Task: estimate the r2SCAN ΔSCF on r2SCAN+rVV10 geometries result for a surface Si atom (bonded to H and 3 Si, and to Ru of the adsorbate; 0.2 Å below the adsorbate-free surface's top heavy atom) beside the adsorbed product of the step Si-H* + Ru(EtCp)(dmpd) → Si-Ru(EtCp)* + Hdmpd (dmpd = 2,4-dimethylpentadienyl) on Si(100)-(2×1) with two H atoms per dimer, one at each end (coverage 0.85 per nm²) (remark: its lab check passed, but had no case like this; the product may have lower forms).
Answer: core-level Si 2p3/2 binding energy (from the vacuum level of the adsorbate-free surface, calibrated to one measured line) 103.95 eV, core-level Si 2p3/2 binding-energy shift (relative to the substrate's own line) 0.10 eV, initial-state part of the Si 2p3/2 shift (relative to the substrate's own line) 0.09 eV and final-state (screening) part of the Si 2p3/2 shift (relative to the substrate's own line) 0.01 eV